Task: estimate the r²SCAN+rVV10 result for polar orthorhombic (Pca21) Hf0.5Zr0.5O2 with Mn on 3.12% of the cation sites and compensating vacancies on 1.56% of the O sites (stress-free, one quasi-random Zr16Hf15MnO63 cell, single domain, axis 1 the long one and 3 along the polarization as counted from fluorite) (remark: not checked against measurements).
Answer: piezoelectric constant e33 -1.35 C m⁻², piezoelectric constant e31 -1.41 C m⁻², piezoelectric constant e32 -1.60 C m⁻², piezoelectric constant e15 -0.21 C m⁻² and piezoelectric constant e24 0.66 C m⁻²

Task: estimate the r²SCAN+rVV10 result for wurtzite GaN co-doped with Zn (6.25% of cation sites) and Mo (2.08% of cation sites) (zero pressure, one Ga44Zn3MoN48 SQS, single-domain state) (remark: not checked against measurements).
Answer: piezoelectric constant e33 0.78 C m⁻², piezoelectric constant e31 -0.45 C m⁻², piezoelectric constant e15 -0.29 C m⁻² and effective piezoelectric stress coefficient e31,f of a clamped film -0.66 C m⁻²